{"compound": "H₃PO₄ attack on an In(OH)₂(H₂O)-OIn(OH)₂(H₂O) cluster representing In₂O₃ with In–O bond rupture in aqueous medium", "system": "3 additional explicit water molecules, 1 M etchant, pathway in which the metal first binds the incoming group", "method": "PBE0-D3(BJ)/SMD//B3LYP-D4", "remark": "this method missed its lab check; the change with temperature is unreliable; the metal has fewer neighbors than in many solids, so may react far more easily than its film; the metal may hold too few waters; ωB97M-V's barriers on metals are below measured ones; forms with a further bridge, which can be much lower, were left out", "per-bond log10 TST rate (rate in s⁻¹) for 1 M etchant at T = 80 °C": 8.6, "per-bond log10 TST rate (rate in s⁻¹) for 1 M etchant at T = 160 °C": 9.3}
{"compound": "polar orthorhombic (Pca21) Hf₀.₅Zr₀.₅O₂ with Gd on 6.25% of the cation sites and compensating vacancies on 1.56% of the O sites", "system": "fully relaxed, one Hf₁₅Zr₁₅Gd₂O₆₃ SQS, uniform shift-across (SA) switching path through Pbcm, O passing through the cation planes", "method": "r2SCAN+rVV10", "remark": "this method missed its lab check; real films switch at far lower fields", "ideal coercive field from the steepest point of the switching energy profile, forward [MV/cm]": 16.9, "intrinsic switching field from the maximum slope of the energy path, backward [MV/cm]": 15.8}
{"compound": "gas-phase dissociation Si(OMe)3(StBu) → Si(OMe)3 + StBu", "method": "ωB97M-V//ωB97X-D3(BJ)", "remark": "not checked against measurements", "BDE at 0 K [eV]": 4.16}
{"compound": "a-HfO₂ (6.7 OH/nm²)", "system": "bis(cyclopentadienyl)dimethylhafnium adsorbed on a full inhibitor layer of acetic acid (bound by AcOH + OH* → C2H3O2* + H2O; 6.7 per nm²), cell footprint 1.19 nm²", "method": "rev-vdW-DF2//r2SCAN+rVV10", "remark": "not checked against measurements; one patch of a glass that a learned potential made", "adsorption energy for molecular (undissociated) adsorption, negative if favourable [eV]": -0.71}
{"compound": "the reaction SiH* → H* + Si* on Ni(111)", "method": "optB88-vdW//rev-vdW-DF2", "remark": "the same calculation in rev-vdW-DF2 missed its lab check; the saddle is mainly another motion than the bond's breaking", "activation barrier relative to the adsorbed reactant [eV]": 0.59}
{"compound": "tetragonal P42/nmc HfO₂ with Mn substituting 9.38% of the cation sites and charge-compensating vacancies on 4.69% of the O sites", "system": "zero external stress, random alloy modelled by one Hf₂₉Mn₃O₆₁ SQS", "method": "r2SCAN+rVV10", "remark": "not checked against measurements; the tetragonal cell is distorted, and is tetragonal only on average", "shortest pseudocubic lattice parameter [Å]": 5.070, "length of the middle pseudocubic axis [Å]": 5.077, "longest pseudocubic axis [Å]": 5.078}
{"compound": "Σ29 (423)[11-2] symmetric tilt grain boundary in fcc Au", "method": "r2SCAN + Landauer transport", "remark": "this method missed its lab check", "resistance-area product [fΩ m²]": 0.309, "mean electron reflectance [%]": 21.1, "specific Landauer conductance (per unit area) [×10¹⁵ S/m²]": 0.6828}
{"compound": "surface reaction CH₂C(C)CH₂* → CH₂CC* + CH₂* on the N termination of ε-phase TaN(101̄1)", "method": "harmonic transition-state theory on r2SCAN+rVV10//rev-vdW-DF2", "remark": "the same calculation in rev-vdW-DF2 missed its lab check on barriers", "log₁₀ of the forward rate constant kf (s⁻¹) at 200 °C": -2.0, "log₁₀ of the forward rate constant kf (s⁻¹) at 300 °C": 0.7, "log₁₀ of the forward rate constant kf (s⁻¹) at 400 °C": 2.7, "common logarithm of the rate constant of the back reaction in s⁻¹ per site, at 300 °C and unit coverages": -8.1}
{"compound": "AlHCl₂/W(110)", "method": "detailed balance with unit sticking on rev-vdW-DF2", "remark": "this method missed its lab check on binding energies", "log10 of the thermal desorption rate constant k_des in s⁻¹ at 200 °C": -14.0, "log10 of the thermal desorption rate constant k_des in s⁻¹ at 300 °C": -8.7, "log10 of the thermal desorption rate constant k_des in s⁻¹ at 400 °C": -5.0}
{"compound": "bulk InP (F-43m) in which 1.56% of the indium sites are occupied by silicon (impurity density 3.1×10²⁰ cm⁻³)", "system": "periodically repeated neutral impurity, at the pure host's r2SCAN+rVV10 lattice constants, SOC not included", "method": "r²SCAN", "remark": "not checked against measurements", "doped-to-undoped band velocity ratio at the Fermi surface, corrected for supercell band folding": 0.99, "band-unfolding weight on the Fermi surface [%]": 93, "relative Si weight in the band's Fermi-surface states [%]": 3.5, "projected weight of the undoped band on the atom to be replaced, at the Fermi surface [%]": 0.9}
{"compound": "CaF2-type Ga₂Pt", "method": "TASK", "remark": "not checked against measurements", "total Fermi surface area, summed over both spins [Å⁻²]": 37.4, "average carrier speed at the Fermi level [×10⁵ m/s]": 12.9, "electronic density of states at the Fermi energy, N(EF) [states/(eV atom)]": 0.329}
{"compound": "amorphous InGaZnO4 of low density (5.24 g/cm³)", "system": "Zn atom (bonded to 4 O; 3.42 Å from the defect) at interstitial H (charge +1; as a hydroxyl; nearest metals Zn at 2.4 Å, In at 2.6 Å, In at 2.9 Å, In at 3.1 Å and Ga at 3.2 Å)", "method": "r²SCAN", "remark": "not checked against measurements; a learned potential made the glass; without the cell's charged background, about 0.2 eV higher per unit of positive charge; with the core hole its sign may differ", "initial-state Zn 1s core-level binding energy shift relative to the Zn average in the defect-free film [eV]": 0.17, "initial-state contribution to the Zn 1s binding energy shift, referenced to the same atom with no defect present [eV]": 0.10}
{"compound": "gaseous SiHF(NsBu2)", "system": "name: (di-sec-butylamido)fluorohydridosilicon", "method": "ωB97M-V//ωB97X-D3(BJ)", "remark": "not checked against measurements", "adiabatic ionization energy [eV]": 5.99}
{"compound": "tetragonal (P42/nmc) Hf0.5Zr0.5O2 with Ce on 6.25% of the cation sites", "system": "clamped to the polar phase's (111) plane at +2% biaxial strain, in its own lowest orientation, one quasi-random Hf15Zr15Ce2O64 cell", "method": "LDA", "remark": "not checked against measurements; the tetragonal cell is distorted, and is tetragonal only on average", "shortest pseudocubic lattice parameter [Å]": 5.055, "length of the middle pseudocubic axis [Å]": 5.097, "longest pseudocubic axis [Å]": 5.184}
{"compound": "gaseous GaCl2(NMe3)", "system": "name: dichloro(trimethylamine)gallium", "method": "PBE0-D3(BJ)//ωB97X-D3(BJ)", "remark": "not checked against measurements", "first vertical ionization energy [eV]": 7.57, "adiabatic ionization energy [eV]": 6.33, "electron affinity at the fixed neutral geometry [eV]": 1.14, "EA_adiab [eV]": 2.16, "anion vertical electron detachment energy (VEDE) [eV]": 3.05}
{"compound": "interstitial O in amorphous In-Ga-Zn oxide (In:Ga:Zn = 4:1:1)", "system": "at a site where it rests at charge 0 as a peroxide ion, with O bonded to In at 2.12 Å, In at 2.29 Å, and O bonded to Ga at 2.07 Å, In at 2.17 Å, In at 2.49 Å", "method": "HSE", "remark": "a learned potential made the glass; not checked against measurements, and a related check on crystals missed; the RPA puts such levels lower in energy; one site in one model; includes a lasting rearrangement of the glass", "(0/-2) defect level below the bottom of the conduction band [eV]": 0.82}